We ran r2SCANh on CuAg3Br4 in P-43m and found that its calculated band gap is 1.71 eV. When GaAsO4 in I-4 is calculated with GGA-PBEsol, the calculated band gap is 3.52 eV. Experimentally, unstrained AgInTe2 (chalcopyrite, I-42d) has a band gap of 0.96 eV. When silver indium ditelluride in I-42m ((110) in-plane biaxial strain of -1%) is calculated with GGA-PBEsol, the calculated band gap is 0.96 eV. We ran HISS on Ba3SrZn2S6 in Cm and found that its calculated band gap is 3.43 eV. We ran vdW-DF2 on HfSnSe4 in P2/m and found that its calculated band gap is 0.00 eV. Experimentally, Si0.5Ge0.5 (alloy, amorphous) has an optical gap of 1.43 eV (film, hydrogenated a-Si,Ge:H, about 50 at.% Ge, magnetron sputtered, Tauc plot). We ran HSE on ordered Si0.5Ge0.5 in R-3m ((0001) in-plane biaxial strain of +0.75%) and found that its calculated band gap is 1.02 eV. We ran HSE on AuNiSb2 in P-3m1 and found that its calculated band gap is 0.00 eV. We ran AM05 on GaGe3C3N in Pm and found that its calculated band gap is 1.94 eV.